Calculated properties

crystal, symmetry, system, method, remark, surface energy [J/m2]
P1 Ru2 Si1 Sr1, I4mm, "(100) slab, 4.1 Å film", HSEsol, doubtful: it includes the strain energy of another functional's geometry, 1.99